crystal; space group; case; method; chemical isomer shift of antimony with respect to InSb [mm/s]; Sb quadrupole coupling constant [mm/s]; Vzz(Sb) [×10²¹ V/m²]; antimony electric field gradient (EFG) asymmetry parameter
Rb₂K₂CdSb₂; R3̄m, no. 166; 121Sb Mössbauer effect; r²SCAN+rVV10; 0.60; -7.27; 16.6; 0.00
SbAsP2; Cm; 121Sb Mössbauer spectrum; r²SCAN+rVV10; -3.05; 8.45; -19.3; 0.11